With DFT (r2SCAN), we obtain for an O atom (bonded to 1 Ga and 2 Zn; 3.75 Å from the defect) at interstitial H (charge +1; as a hydroxyl; nearest metals Zn at 2.4 Å, Ga at 2.6 Å, Ga at 2.6 Å, In at 3.1 Å and Zn at 3.2 Å) in low-density a-InGaZnO4 (ρ = 5.53 g/cm³) (remark: such values missed their lab check; a learned potential made the glass) a quadrupole coupling C_Q of ¹⁷O of -3.79 MHz and a field-gradient asymmetry η of 0.59.